Calculated properties

CaPtPd2 [P4/mmm] / DFT-HSE06 / lowest optical phonon at the zone centre (negative if imaginary) 115.2 cm⁻¹